First-principles data

We ran PET-OMat-S (machine-learned potential) on orthorhombic Nb8Ge in Fmmm, #69 and found that its bulk modulus K is 166 GPa.
When PbBiAsO5 in P-1 is calculated with MACE-MPA-0 (machine-learned potential), the bulk modulus K is 29 GPa.
We ran SevenNet-0 (machine-learned potential) on RuIrCo3 in Imm2 and found that its bulk modulus K is 283 GPa.
When monoclinic Sc3BiS6 in P2_1/m, #11 is calculated with PET-OMat-S (machine-learned potential), the bulk modulus K is 69 GPa.
We ran DFT-PBEsol on tetragonal V5Ga3 in I-4m2, #119 and found that its bulk modulus K is 173 GPa.
We ran DFT (r2SCAN) on tetragonal Li3Hg2In3S8 in P-4, #81 and found that its bulk modulus K is 44 GPa.
When monoclinic Sc4SbTeSe2 in P2/m, #10 is calculated with DFT-PBEsol, the bulk modulus K is 80 GPa.
We ran DFT-PBEsol on tetragonal Fe2AlSi in P4/mmm, #123 and found that its bulk modulus K is 226 GPa.